Q: What does the Boltzmann equation for a metal (on r²SCAN's electron-phonon coupling, with PBEsol's spin-orbit correction) give for Hf4PdAg (P4/mmm)?
A: The electronic mean free path ℓ at T = 300 K from r²SCAN, with any spin–orbit coupling correction included is 6.8 nm, the phonon-limited electrical resistivity at 300 K is 35.20 uOhm cm, the r2SCAN resistivity of a square wire of width 8 nm at 300 K, including any spin-orbit correction is 46.7 uOhm cm, the electron Drude lifetime τ_D at T = 300 K from r2SCAN, with spin–orbit correction if any is 10.9 fs, the ρ_max/ρ_min over directions (r2SCAN, SOC-corrected where applicable) is 2.20 and the minimum over directions of the phonon-limited resistivity ρ at 300 K (r2SCAN, with SOC correction if any) is 28.80 uOhm cm.